First-principles data

Pd8SiGe3 (I4mm)
functional: r2SCAN+SOC
density of electronic states g(E) within roughly 0.4 eV on either side of the Fermi level: 0.194 states/eV per atom
mixing energy relative to Pd2Si and Pd2Ge in the P4/nmm structure: 1.948 meV/atom

NiRu (P4/mmm, tetragonal), on the lattice of NiPt
functional: DFT (r2SCAN)
remark: doubtful
total magnetic moment per atom: 1.4 μB per atom

InGaAlAs3 (Pmm2, orthorhombic)
functional: hybrid DFT (HSE06)
computed minimum direct energy gap: 1.327 eV

BaAuInGe2 (I4mm, tetragonal), on the lattice of BaAuAlGe2
functional: HSEsol+SOC
density of electronic states g(E) within roughly 0.2 eV on either side of the Fermi level: 0.256 states/eV per atom

C15 NbCr2 (Fd-3m, cubic), +1.5% biaxial strain in the (001) plane
functional: hybrid DFT (HSE06)
density of electronic states g(E) within roughly 0.2 eV on either side of the Fermi level: 0.565 states/eV per atom
strain energy: -0.440 meV/atom
mean in-plane stress (negative in compression): -1.839 GPa

In3Al2P4Sb (Imm2), +1.6% uniaxial strain along [100], other dimensions held
functional: hybrid DFT (HSE06)
average nearest-neighbor distance: 2.505 Å
shortest In–neighbor distance in the first coordination shell: 2.559 Å
distance from In to its farthest first-shell neighbor: 2.766 Å

AlInO2 (I4mm), -1% uniaxial strain along [110]
functional: hybrid DFT (HSE06)
computed minimum direct energy gap: 3.617 eV

Ru2NiAl3 (P4/mmm, tetragonal)
functional: DFT-PBEsol
electrical resistivity at 300 K: 11 μΩ cm

Zr2AgZn (P4/mmm, tetragonal)
functional: hybrid DFT (HSE06)
computed band gap: 0.0 eV

YLuO2H2 (P-4m2, tetragonal)
functional: MACE-MPA-0 (machine-learned potential)
Voigt–Reuss–Hill shear modulus: 76.63 GPa
Hill Young's modulus E_H: 194.0 GPa
elastic modulus C11: 236.4 GPa
elastic modulus C12: 96.45 GPa
elastic modulus C13: 78.28 GPa
elastic modulus C33: 264.7 GPa

Sc2HfCdC (P4/mmm)
functional: PET-OMAD-S (machine-learned potential)
E_form: -0.5 eV per atom

Ir2GaAl (P4/mmm)
functional: DFT (r2SCAN)
E_form: -0.7 eV per atom

Ta5Fe (P4/mmm, tetragonal), -1.2% biaxial strain in the (100) plane
functional: DFT (r2SCAN)
density of electronic states g(E) within roughly 0.2 eV on either side of the Fermi level: 0.866 states/eV per atom
DOS spin polarization near E_F: 5.31 %
highest spin moment of any atom: 1.696 Bohr magnetons
strain energy: 4.260 meV/atom
mean in-plane stress (negative in compression): -3.135 GPa

NbVPd2 (P4/mmm, tetragonal)
functional: DFT-PBEsol
bulk elastic modulus: 217 GPa

Ti4RuPd (P4/mmm, tetragonal), -3% biaxial strain in the (001) plane
functional: MS-PBEl
remark: doubtful: the average over energy may be far from the value at the Fermi level itself, and can even change the other way
density of electronic states g(E) within roughly 0.2 eV on either side of the Fermi level: 0.759 states/eV per atom

RbYIn2Br6 (R3, rhombohedral), on the lattice of RbYIn2Cl6
functional: DFT (r2SCAN)
static dielectric constant: 11

CdZnGe2Bi4 (I-4, tetragonal), -3% biaxial strain in the (001) plane
functional: DFT-PBEsol
lowest optical phonon frequency at Γ (imaginary shown as negative): 15.28 cm^-1

Cs2GeCl5Br (I4mm, tetragonal), +1.6% uniaxial strain along [110]
functional: HISS
lowest optical phonon frequency at Γ (imaginary shown as negative): 40.12 cm^-1

Ag2B (P63/mmc, hexagonal)
functional: DFT-PBEsol
remark: without LO-TO splitting
maximum zone-center phonon frequency (no LO-TO splitting): 462 cm^-1

MgCd2ZnO4 (Imma, orthorhombic)
functional: DFT (r2SCAN)
a-axis lattice constant: 6.326 Å
b: 6.345 Å
unit cell dimension c: 8.975 Å
density ρ: 6.978 g/cm^3
average nearest-neighbor distance: 2.196 Å

SrPd (R-3m, rhombohedral)
functional: r2SCAN+SOC
cell volume per atom: 34 Å3/atom

La2AsTe (R-3m, rhombohedral), +1% biaxial strain in the (11-20) plane
functional: DFT-PBEsol
cell volume per atom: 31 Å3/atom

SrMgSb (I4/mmm, tetragonal), on the lattice of CaMgSb
functional: DFT (r2SCAN)
remark: without LO-TO splitting
maximum zone-center phonon frequency (no LO-TO splitting): 262 cm^-1

YScN2 (Cmmm, orthorhombic)
functional: HSEsol+SOC
computed band gap: 0.9 eV